Calculated properties

crystal	symmetry	case	method	remark	result
V3Zn2N	P4132, #213	relaxed using the r2SCAN functional	r²SCAN	-	ballistic conductance per area (across the (001) plane) 0.171 ×10¹⁵ S/m²; ballistic conductance per area (across the (110) plane) 0.165 ×10¹⁵ S/m²; ballistic conductance per area (across the (111) plane) 0.167 ×10¹⁵ S/m²
Pt(MeCp)Me3 adsorbed on bare bixbyite Y2O3(111)	-	molecularly adsorbed at 0.52 per nm²	rev-vdW-DF2//r²SCAN+rVV10	not checked against measurements; partly dissociated, with a bond stretched by over 18%	adsorption energy (negative if bound) -1.11 eV
reaction Ru(cyclo[CCHCHCHCHCH])(chd)* → Ru(chd)* + cyclo[CCHCHCHCHCH]* on Ru(0001) precovered with 7.5 CO per nm²	-	1.59 nm² cell, chd: 1,3-cyclohexadiene	r²SCAN+rVV10//rev-vdW-DF2	this method puts whole depositions too far uphill	reaction energy (each species adsorbed separately) 0.16 eV
tetragonal PTO	P4mm, #99	ruthenium dopant on a titanium site (Ru_Ti)	r²SCAN	-	distance from the Ru atom to its nearest neighbour, O (charge -1) 1.95 Å; displacement of the Ru atom from the lattice site (charge -1) 0.32 Å; distance from the Ru atom to its nearest neighbour, O (charge -2) 2.04 Å; displacement of the Ru atom from the lattice site (charge -2) 0.37 Å
the gas-phase reaction GeMe3(OH) → GeMe2(OH) + Me	-	-	a collision-limit estimate on PBE0-D3(BJ)	not checked against measurements	log10 of an upper bound on the high-pressure rate constant in s⁻¹ (200 °C) -17.3; log10 of an upper bound on the high-pressure rate constant in s⁻¹ (300 °C) -11.0; log10 of an upper bound on the high-pressure rate constant in s⁻¹ (400 °C) -6.7
gas-phase dissociative ionization e⁻ + c-C5HF7 → C5HF6⁺ (SMILES F[C]1C(F)=CC(F)(F)C1(F)F) + F + 2 e⁻	-	parent molecule: 1,3,3,4,4,5,5-heptafluorocyclopentene	B2GP-PLYP-D3(BJ)//ωB97X-D3(BJ)	this method's mean absolute error is over its lab check's limit	thermochemical threshold energy at 0 K 13.25 eV
(101) surface of α-cristobalite SiO2 bearing 2.4 trimethylsiloxy and 2.4 OH groups per nm²	-	etch step (*O)Si(CH3)3 + HCl(g) + H2O(g) → (*O)SiCl(CH3)2 + CH4(g) + H2O(g) (HCl replacing CH3, with H2O as the proton's relay), 1.63 nm² supercell	transition-state theory on r²SCAN+rVV10	this method missed its lab check on barriers; a higher saddle may lie on the way	log10 of the rate constant of crossing the barrier in s⁻¹ (from the adsorbed state, 25 °C) -25.0; log10 of the rate constant of crossing the barrier in s⁻¹ (from the adsorbed state, 250 °C) -8.9; log10 of the rate constant of crossing the barrier in s⁻¹ (from the adsorbed state, 600 °C) -0.3
gaseous SiH2I2⁺	-	doublet, rearranged, cation of: diiodosilane	ωB97X-D3(BJ)	-	shortest Si-H distance 1.466 Å; shortest Si-I distance 2.438 Å
gaseous W(C6H6)(CO)3⁺	-	doublet, cation of: (benzene)tricarbonyltungsten	ωB97X-D3(BJ)	-	zero-point energy 3.503 eV
clean NiAl(110) surface	-	C atom (bonded to O and 2 C, and to Ni of the surface) of intact adsorbed acetone, surface coverage 1.08 nm⁻²	PBEsol ΔSCF on r²SCAN+rVV10 geometries	not checked against measurements	core-level C 1s binding-energy shift (relative to C bonded to O and 2 C in gaseous acetone, after adding the adsorbate-free surface's work function) -3.85 eV
reaction Si(OH)3-OGa(OH)2(H2O) + HF + H3O⁺ (aqueous Si–O cleavage, Ga silicate cluster model)	-	3 additional explicit water molecules, 1 M preassociated etchant, associative pathway	ωB97M-V/SMD//B3LYP-D4	this method missed its lab check; includes the metal's uptake of water; the metal may hold too few waters; forms with a further bridge, which can be much lower, were left out	Gibbs energy of the third intermediate relative to the separated reactants (adduct, 25 °C) 1.5 kJ/mol; Gibbs energy of the fourth intermediate relative to the separated reactants (adduct, 25 °C) -15.8 kJ/mol; Gibbs energy of the fifth transition state relative to the separated reactants (Si-O breaks, 25 °C) -3.0 kJ/mol; Gibbs energy of the product complex relative to the separated reactants (25 °C) -29.0 kJ/mol
the gas-phase dissociative ionization e⁻ + ZnEt2(thf) → ZnEt(thf)⁺ + C2H5 + 2 e⁻	-	thf: tetrahydrofuran	ωB97M-V//ωB97X-D3(BJ)	not checked against measurements	thermochemical threshold energy at 0 K 7.78 eV
clean Ta(110)	-	aniline adsorbed, surface cell area 1.23 nm²	RPBE//r²SCAN+rVV10	not checked against measurements	molecular adsorption energy (negative if bound) -1.33 eV
monoclinic zirconium dioxide	-	mercury dopant on a zirconium site (Hg_Zr), total magnetic moment 0 μB for q = 0 and 1 μB for q = -1, metastable configuration at q = 0	r²SCAN	a lower electronic state was found; one charge is never the lowest (negative U); such energies were too low in their lab check	vertical emission energy if radiative (electron capture at charge 0) 2.85 eV
MeSH adsorbed on diamond(100)-(2×1), with one H on each dimer atom	-	molecularly adsorbed at 0.99 per nm²	rev-vdW-DF2//r²SCAN+rVV10	not checked against measurements	adsorption energy (negative if bound) -0.21 eV
W_Mo in a-MoN	-	site-averaged	RPBE on r²SCAN geometries	not checked against measurements; a learned potential made the glass	substitution energy (against bulk W and bulk Mo) 0.25 eV